Calculated properties

| formula | space group | system | functional | remark | result |
|---|---|---|---|---|---|
| the reaction Al(C2H5)3* → Al(C2H5)2* + C2H5* on Al-terminated θ-CuAl2(001) precovered with 1.1 iPr-amd per nm² | - | 1.83 nm² cell, iPr-amd: N,N'-diisopropylacetamidinate | harmonic transition-state theory on r2SCAN+rVV10//rev-vdW-DF2 | the same calculation in rev-vdW-DF2 missed its lab check on clean surfaces' barriers; the surface itself rearranges; the layer rearranges into a higher form than its reference, and a lower one may exist; no saddle was found on the path; may be too fast, as any rise to the separated fragments isn't counted | log10 of the forward rate constant in s⁻¹ at 200 °C 10.4; log10 of the forward rate constant in s⁻¹ at 300 °C 10.8; log10 of the forward rate constant in s⁻¹ at 400 °C 11.1 |
| cubic Y2O3 | - | (Zr_{Y} + Zr_{Y}) complex, energetically preferred configuration in each charge state | DD-r2SCAN | not checked against measurements | defect relaxation volume for q = 0 -9.6 Å^3; minimum dE_f/dε over defect orientations for biaxial tensile strain in the (001) plane, charge state 0 81 meV/%; largest (most positive or least negative) strain derivative of the formation energy among defect orientations, (001) biaxial tension, q = 0 114 meV/%; strain derivative of the defect formation energy for uniaxial stress along [110] (tensile strain positive), charge state 0, minimum over defect orientations 7 meV/%; strain sensitivity of the defect formation energy under [110] uniaxial tensile stress, signed maximum over orientations (q = 0) 66 meV/% |
| monoclinic ZrO2 | - | point defect Sc_{Zr}, charge +1, spin 1, about C1 symmetry, nucleus: O with 1 Sc at 2.19 Å and 2 Zr at 2.19 to 2.30 Å, 2.73 Å from the atom with the most spin | r2SCAN on HSE06 geometries | a lower, rearranged state exists; in a test radical the isotropic part was over 25% off the all-electron value | ¹⁷O Fermi contact term -46.2 MHz; anisotropic ¹⁷O hyperfine coupling constant b (A∥ = a + 2b) -50.1 MHz |
| InP | - | point defect Ga_{P}, energetically preferred configuration in each charge state | DD-r2SCAN | the spin is unsure | defect relaxation volume for q = 0 9.6 Å^3; minimum dE_f/dε over defect orientations for biaxial tensile strain in the (001) plane, charge state 0 -64 meV/%; largest (most positive or least negative) strain derivative of the formation energy among defect orientations, (001) biaxial tension, q = 0 -26 meV/%; strain derivative of the defect formation energy for uniaxial stress along [110] (tensile strain positive), charge state 0, minimum over defect orientations -60 meV/%; strain sensitivity of the defect formation energy under [110] uniaxial tensile stress, signed maximum over orientations (q = 0) -3 meV/% |
| diffusion of the interstitial C along the coincidence interface of C54 TiSi2(001) with two sheets of graphene | - | matched at 1:4 surface cells, rotated by 0.1°, graphene strained by -2.8% and -3.4%, with a the shortest axis and c the longest | r2SCAN+rVV10 | the same calculation in r2SCAN missed its lab check; an idealized interface; some host atoms leave their sites in the lowest form | defect segregation energy with respect to bulk TiSi2 (negative = bound) -1.57 eV |
| amorphous ZnSnO3 | - | reaction Sn-O + H2 → Sn-H + H-O of one molecule with one Sn-O bond, at one 1.96 Å bond picked for a low transition state, with the attacked Sn bonded to 5 O, and the leaving O to 2 Zn and 1 Sn at angles of 104° and 124° to the bond | r2SCAN+rVV10 | a learned potential made the glass; reducing the cations instead may be far more favourable; the attacked bond doesn't fully break; the energy may include a settling of the glass; a higher saddle may lie on the way | ZPE correction to the TS energy (relative to the gas-phase molecule and the empty glass) 0.07 eV |
| monoclinic HfO2 | P21/c, #14 | (Nb_{Hf} + v_{O}) complex, charge 0, spin 1/2, on the O site with 4 Hf at a mean 2.20 Å, about C1 symmetry, nucleus: Hf with 7 O at 2.04 to 2.24 Å, 3.56 Å from the atom with the most spin | PBEsol on HSE06 geometries | hardly checked against measurements for such a metal; the isotropic part lacks core polarization | A_iso(¹⁷⁷Hf) 9.53 MHz; ¹⁷⁷Hf dipolar HFC A_dip (A∥ = A_iso + 2A_dip) 0.38 MHz |
| cubic Ni3Si | Pm-3m, #221 | manganese impurity atoms dissolved, element-rich limits at μ_i = μ_i(pure element) or where a vacancy formation energy reaches zero, other compounds neglected | r2SCAN | not checked against measurements | equilibrium E_a for interstitial diffusion from the ground-state site, Ni-rich 5.11 eV; equilibrium E_a for interstitial diffusion from the ground-state site, Si-rich 5.25 eV |
| amorphous organosilicate dielectric (SiCOH) averaging 0.33 methyl groups per silicon atom (simulated as Si30C10O55H30) | - | reaction Si-O + H2S → Si-SH + H-O of one molecule with one Si-O bond, for one representative 1.6 Å Si–O bond, attacked Si coordinated by 4 O, leaving O by 2 Si, Si–O–Si angle 145° | r2SCAN+rVV10 | not checked against measurements; the glass is a bond-switching model | energy of the molecular precursor state relative to the gas-phase molecule plus the empty glass -0.34 eV |
| commensurately strained Al0.25Ga0.75As on (001) GaAs | - | Ga atom (bonded to 4 As at 2.44 to 2.49 Å; 2.5 Å from the defect's centre; 6.3 Å into the Al0.25Ga0.75As from the interface) at interstitial H (charge -1; 4.8 Å into the Al0.25Ga0.75As from the interface) in a stack | r2SCAN ΔSCF on HSE06 geometries | atoms' shifts narrowly missed their lab check; one small model of the interface; the alloy is an ordered stand-in; includes this model's interface dipole | E_B(Ga 2p) − ⟨E_B⟩(Ga 2p inside defect-free GaAs) -0.31 eV |
| clean a-Al2O3 surface | - | etch step COF2(g) → COF (on 1 Al and 1 O) + F (on 1 Al), with the surface's O-Al parted (COF2 breaking its C-F bond), periodic slab with a lateral area of 1.11 nm² | r2SCAN+rVV10 | one patch of a glass that a learned potential made | highest occupied level of the slab relative to the vacuum level before reaction -7.20 eV; lowest unoccupied level of the slab relative to the vacuum level before reaction -2.90 eV; change in outward dipole moment per cell from the initial surface to the adsorbed products -0.13 e Å |
| amorphous Ga-Zn-O with Ga:Zn = 1:1 | - | O atom (bonded to 3 Zn; 3.30 Å from the defect) at an O vacancy holding two H (charge +2; as one H on metal and a hydroxyl; the missing O was bonded to 1 Ga and 2 Zn; nearest metals Ga at 1.7 Å, Zn at 2.1 Å, Zn at 2.1 Å, Zn at 2.9 Å and Zn at 3.8 Å) | r2SCAN | not checked against measurements; a learned potential made the glass; without the cell's charged background, about 0.2 eV higher per unit of positive charge; with the core hole its sign may differ | initial-state ΔBE(O 1s) vs. the O mean in the defect-free film -0.49 eV; O 1s binding energy shift without final-state effects, relative to the same atom in the absence of the defect 0.07 eV |
| Mo(110) surface with θ_O = 0.5 ML in threefold hollow sites and (2×1) order | - | one impact of a neutral 25 eV Xe atom, incident along the normal, on a line that passes 0.97 Å from Mo 0.1 Å below the top and 1.70 Å from Mo at the top, slab at 0 K, depths below the host's highest atom, negative above it | r2SCAN molecular dynamics | one trajectory, not a mean | projectile depth at 61.2 fs -1.19 angstrom; projectile depth at 103.1 fs -1.04 angstrom; projectile depth at 187.1 fs -1.85 angstrom; projectile depth at 268.1 fs -3.06 angstrom; projectile depth at 340.1 fs -4.30 angstrom; projectile depth at 412.1 fs -5.49 angstrom |
| amorphous In-Zn-O with In:Zn = 1:3 | - | O atom (bonded to 2 In and 2 Zn; 3.23 Å from the defect) at an O vacancy holding one H (charge -1; as H on metal; the missing O was bonded to 1 In and 3 Zn; nearest metals Zn at 1.9 Å, Zn at 2.1 Å, Zn at 2.1 Å, In at 2.2 Å and Zn at 3.1 Å) | r2SCAN | not checked against measurements; a learned potential made the glass; it may ionize in a larger cell; metals trap two of the electrons, and in HSE06 such forms are almost never as stable as charge +1; without the cell's charged background, about 0.2 eV higher per unit of positive charge; with the core hole its sign may differ | initial-state ΔBE(O 1s) vs. the O mean in the defect-free film 0.02 eV; O 1s binding energy shift without final-state effects, relative to the same atom in the absence of the defect 0.03 eV |
| near-interface V_S, amorphous HfO2 on 1L MoS2 | - | 1.5 Å from interface 1 on the monolayer MoS2 side, 3-fold Mo-coordinated site | HSE06+D3(BJ) | one site in one model; a nearby site is lower; a lower state of another sort isn't counted; a broken-symmetry spin state; this method missed its lab check | E(0/-1) − E_v, 1L-MoS2 1.43 eV; (0/-1) transition level below the conduction band minimum of monolayer MoS2 0.69 eV; Fermi level above the amorphous HfO2 VBM at which charge states 0 and -1 have equal formation energy 2.25 eV; trap depth below the conduction band of amorphous HfO2, 0/-1 transition 3.30 eV; E(-1/-2) − E_v, 1L-MoS2 1.99 eV; (-1/-2) transition level below the conduction band minimum of monolayer MoS2 0.13 eV |
| ZrF4/D0_23-ZrAl3(110) (Al-terminated) | - | - | detailed balance with unit sticking on r2SCAN+rVV10//rev-vdW-DF2 | the same calculation in rev-vdW-DF2 missed its lab check on binding energies | common logarithm of the desorption rate coefficient k_des in s⁻¹ at 200 °C -9.0; common logarithm of the desorption rate coefficient k_des in s⁻¹ at 300 °C -4.4; common logarithm of the desorption rate coefficient k_des in s⁻¹ at 400 °C -1.2 |
| adsorbate-free NiAl(110) | - | ordered monolayer of the alkyne C6H10 (R-C≡CH → RCC* + ½ H2, R = butyl), surface density 3.46 molecules per nm², 2 in each cell | rev-vdW-DF2 | this kind of calculation missed its lab check; such changes were mostly too negative | work function change upon coating -1.41 eV |
| amorphous Ga-Zn-O with Ga:Zn = 2:1 | - | O atom (bonded to 2 Ga and 1 Zn; 3.13 Å from the defect) at interstitial H (charge +1; as a hydroxyl; nearest metals Ga at 2.3 Å, Zn at 2.6 Å, Zn at 2.6 Å, Ga at 3.1 Å and Zn at 3.1 Å) | r2SCAN | not checked against measurements; a learned potential made the glass; without the cell's charged background, about 0.2 eV higher per unit of positive charge; with the core hole its sign may differ | initial-state ΔBE(O 1s) vs. the O mean in the defect-free film -0.25 eV; O 1s binding energy shift without final-state effects, relative to the same atom in the absence of the defect 0.09 eV |
| ZnF2(110) slab with one more ZnF2 unit | - | ligand transfer F* + TiCl4 → Cl* + TiFCl3, which hands Cl to the added Zn atom (originally bonded to 5 F), lateral cell area of 1.65 nm² | ωB97M-V//r2SCAN+rVV10 | r2SCAN+rVV10 missed its lab check on barriers; a higher saddle may lie on the way; a lower path may exist; the saddle may be that of another motion | forward activation barrier starting from the adsorbed reactant 0.45 eV; energy of the TS referenced to the separated reactants -1.23 eV; reverse barrier from the adsorbed products 0.06 eV |
| orthorhombic LiIr3 | Imm2, #44 | - | RPBE + Boltzmann transport | the same calculation in r2SCAN missed its lab check | electrical resistivity due to phonon scattering at 373 K, current along a 13.4 μΩ·cm; electrical resistivity due to phonon scattering at 373 K, current along b 34.1 μΩ·cm; electron-phonon resistivity at 373 K along [001] 24.7 μΩ·cm; phonon-limited electrical resistivity at 373 K, averaged over directions 20.8 μΩ·cm |
| amorphous phase of In-Ga-Zn-O with 3:1:1 cation stoichiometry | - | O atom (bonded to 3 In; 3.78 Å from the defect) at an O vacancy (charge 0; the missing O was bonded to 2 In and 2 Zn; nearest metals Zn at 1.4 Å, Zn at 1.5 Å, In at 2.4 Å, In at 2.6 Å and Zn at 3.6 Å) | HSE06 on r2SCAN geometries | such values missed their lab check; a learned potential made the glass | ¹⁷O QCC (C_Q) 6.51 MHz |
| bare AlN(10-10) | - | band of the C-H stretch of CH3 bonded to N (the 4th highest in wavenumber of 6 such; 2 modes per cell) at the reacting site after the step Hf(NMe2)4 → Hf(NMe2)3* + NMe2*, 0.9 nm² cell | r2SCAN+rVV10 | the product may have lower forms | avg. bond length (stretching bonds) 1.097 angstrom; Cartesian spring constant between the bonded atoms along the internuclear axis 28.6 eV/Å² |
| interstitial O near the interface of HfO2/SiO2 on Si(110) | - | 7.1 Å into the Si from interface 1, the upper (110) face of Si against SiO2, bonded to 2 Si at charge 0 | TASK | one site in one model; shallow levels aren't counted | stable charge state throughout the Si band gap 0.00 e |
| amorphous InGaZnO4 (cooled at 3 K/ps) | - | O atom (neighbours Zn at 1.96 Å (which has 5 O), Zn at 1.99 Å (4 O), Zn at 2.00 Å (4 O), In at 2.21 Å (6 O)), defect-free, quenched sample 6 | LAK ΔSCF on r2SCAN geometries | not checked against measurements; a learned potential made the glass | O 1s BE shift vs. mean O BE of the defect-free film -0.41 eV |